Computed values

crystal	symmetry	method	average volume per atom [Å³/atom]
GaAl2P2As	P3m1	r²SCAN	21.2
Sc4AsP2Te	Cmmm	HISS	20.6